Simulation summary

crystal	space group	case	method	remark	result
monoclinic ordered MgGeAs₀.₅P₁.₅	C2, monoclinic	-	r2SCAN meta-GGA	doubtful	m_e* 0.39 m_e
trigonal Zn₃Cd₃S₂Te₄	P3m1, trigonal	+2.25% [11̄00]/[0001] shear strain	DFT-LDA	-	energy difference ΔE with respect to the unstrained lattice 0.660 meV atom⁻¹; τ 0.348 GPa
trigonal Sr₂CN₂F₂	P3̄m1, trigonal	-	optB88-vdW	-	computed energy band gap 3.78 eV
orthorhombic PdIrO₄	Cmmm, orthorhombic	under biaxial strain of +0.75% in the (001) plane	M06-SX	-	total magnetic moment per atom 0.18 Bohr magnetons per atom